Calculated properties

According to DFT-PBE, the (101̄0) surface of W₂Ta (P3̄m1) (7.9 Å film) has an E_surf of 3.39 J/m².